Simulation summary

Calculations on Ni8Zn [No. 2] with r2SCAN+rVV10 yield a net spin moment of 0.55 μB/atom. Calculations on LiC12 [P6/mmm] with r2SCAN+D4 yield a net spin moment of 0.00 μB/atom. With r2SCAN+rVV10, we obtain for Sm16Zn7GaSb32 [I-42m] (remark: 4f moments left out) a net spin moment of 0.00 μB/atom. With DFT-r2SCAN, we obtain for SrNiSn2 [No. 63] a net spin moment of 0.00 μB/atom. With r2SCANh, we obtain for BeCdSn2P4 [No. 82] a net spin moment of 0.00 μB/atom. Calculations on BaNpO4 [No. 57] with r2SCAN+U yield a net spin moment of 0.00 μB/atom. With B3LYP, we obtain for Ca7PbZn24O32 [P1] a net spin moment of 0.00 μB/atom. With DFT-r2SCAN, we obtain for MgRu2O6 [No. 136] a net spin moment of 0.00 μB/atom. Calculations on Ag8Cd15PdAl8O32 [No. 5] with DFT-r2SCAN (remark: the magnetic order is undecided) yield a net spin moment of 0.03 μB/atom. With DFT-r2SCAN, we obtain for KCeGeSe4 [No. 4] (remark: the magnetic order is undecided) a net spin moment of 0.14 μB/atom. With DFT-r2SCAN, we obtain for La3Lu2Ga3O12 (lanthanum lutetium gallium garnet) [No. 230] a net spin moment of 0.00 μB/atom. With DFT-r2SCAN, we obtain for Ag2CdSiSeS3 [No. 8] a net spin moment of 0.00 μB/atom.